Simulation summary

Task: estimate the r²SCAN+U result for CaY6Mn5O18 (P21, #4).
Answer: mass per unit volume 5.43 g/cm^3 and formation energy with respect to competing phases 31 meV atom⁻¹